Crystal	Case	Method	Remark	Result
hydrogenated amorphous silicon carbonitride (SiCN:H) with 39% H (modelled as Si36N22C28H54)	reaction Si-H + HCl → Si-Cl + H2 of one molecule with one Si-H bond, at one 1.49 Å bond picked as typical, with the attacked Si bonded to 1 H, 2 N and 1 C, and the leaving H to 1 Si, in the product	r²SCAN+rVV10	the glass is a bond-switching model	QTAIM charge of the attacked Si center 2.95 e; Bader charge q of the Cl from the incoming molecule -0.78 e
porous OSG (SiCOH) network of composition Si₂₇C₁₈O₄₅H₅₄ with three Si atoms for every two methyl groups	reaction Si-CH3 + H2 → Si-H + CH4 of one molecule with one Si-CH3 bond, one bond picked for low TS energy, initial length 1.84 Å, attacked Si coordination: 3 O + 1 C, leaving C coordination: 3 H + 1 Si (109°, 111°, 112° to the bond), values for the product	r²SCAN+rVV10	the glass is a bond-switching model	QTAIM charge of the attacked Si center 3.13 e; Bader charge on the attacking H atom of the molecule -0.67 e